With HSE, we obtain for Mg2Si2As3P (C2, monoclinic) an electronic part of the relative permittivity (ε_el) of 8.22, a refr. index of 2.87, a linear birefringence of 0.057, a sub-bandgap reflectance of 0.233 and an electronic polarisability of 30.7 Å³ per formula unit. Calculations on Sn5O2(PO4)2 (P-1) with r²SCAN yield an average on-site harmonic force constant for tin of 173 N/m, an average on-site harmonic force constant for phosphorus of 957 N/m and an average on-site harmonic force constant for oxygen of 284 N/m. With r2SCAN + SOC, we obtain for n-type carriers in barium gallium niobium oxide (BaGaNbO5) (C2/c, monoclinic) a Seebeck coefficient (1e+18 cm⁻³ doping, 300 K) of -569 μV/K, a Seebeck coefficient (1e+19 cm⁻³ doping, 300 K) of -374 μV/K, a Seebeck coefficient (1e+20 cm⁻³ doping, 300 K) of -205 μV/K and a Seebeck coefficient (1e+21 cm⁻³ doping, 300 K) of -82 μV/K. With r2SCAN+U, we obtain for zinc vanadium oxide (ZnVO3) (Cmcm, orthorhombic) (at 300 K) a phonon thermal conductivity along the a axis of 6.6 W m-1 K-1, a b-direction phonon thermal conductivity k_ph of 5.2 W m-1 K-1 and a κ_L along c of 8.1 W m-1 K-1. With r2SCAN+rVV10, we obtain for rhombohedral graphite (C) (R-3m, rhombohedral) (at 300 K) (remark: Its ground state's k-mesh showed a gap that its calculated bands lack, so these runs had an insulator's smearing and k-points, and their numbers may be far off; metallic, and in good metals electrons carry most of the heat; the lattice part leaves out scattering by electrons, so may be too high) a phonon thermal conductivity (κ_ph) of 990 W m-1 K-1, a lattice thermal conductivity κ_pure of isotopically pure material of 1000 W m-1 K-1, a lattice thermal conductivity κ_L for 100 nm grains of 250 W m-1 K-1, a lattice thermal diffusivity of 620 mm²/s, an isochoric volumetric heat capacity of 1.61 MJ/(m³ K) and a mode-heat-capacity-weighted average anharmonic linewidth as a percentage of frequency of 0.22. Experiment gives C (diamond, Fd-3m) a thermal conductivity of 2000 W/(m K) (type I). With HSE06 + SOC, we obtain for yttrium aluminum carbide (YAlC) (Cmcm, orthorhombic) an undoped Seebeck coefficient at 300 K of -9 μV/K, an undoped Seebeck coefficient at 600 K of -15 μV/K and an undoped Seebeck coefficient at 900 K of -17 μV/K. Calculations on n-type carriers in Mg(BF4)2 (C2/m, monoclinic) with HSE06 + SOC yield a Seebeck coefficient (1e+18 cm⁻³ doping, 900 K) of -577 μV/K, a Seebeck coefficient (1e+19 cm⁻³ doping, 900 K) of -379 μV/K and a Seebeck coefficient (1e+20 cm⁻³ doping, 900 K) of -191 μV/K. With HSE06 + SOC, we obtain for scandium tin boride (Sc3SnB) (Pm-3m, cubic) an intrinsic carrier density at 300 K of 1.9e+20 cm^-3, an intrinsic carrier density at 600 K of 3.1e+20 cm^-3 and an intrinsic carrier density at 900 K of 4.4e+20 cm^-3.